First-principles data

| compound | case | theory | remark | Gibbs energy of the reactant complex relative to the separated reactants (25 °C) [kJ/mol] | Gibbs energy of the intermediate relative to the separated reactants (adduct, 25 °C) [kJ/mol] | Gibbs energy of the product complex relative to the separated reactants (25 °C) [kJ/mol] |
|---|---|---|---|---|---|---|
| aqueous cleavage of the Si-O bond of Si-OH at a bridgehead of the cage Si(OSiH2O)3SiH (a cluster model of SiO2) by acid hydrolysis with H3O⁺ | 1 M etchant, 3 more waters treated explicitly, associative channel | ωB97M-V/C-PCM//B3LYP-D4 | this method missed its lab check; probably too high, as the hydronium must stay beside the bond | 39.4 | 87.4 | 48.8 |